First-principles data

DFT (PBEsol) run on InRuGa in Cmcm finished: DOS within ~0.4 eV of EF = 0.419 states/eV per atom
HSE06 hybrid DFT run on BaScAuSe3 in Cmcm finished: calculated maximum gap around the Fermi energy = 1.619 eV, calculated ε(lowest unoccupied) − ε(highest occupied) = 1.619 eV
HSE06 hybrid DFT run on Ba2SrAg in R3m, (11-20) surface, 9.0 Å thin film finished: calculated band gap Eg = 0.0 eV
r2SCAN meta-GGA run on Be2HgZnS4 in Cm, (0 1 0) surface, 3.7 Å thin film finished: calculated band gap Eg = 3.3 eV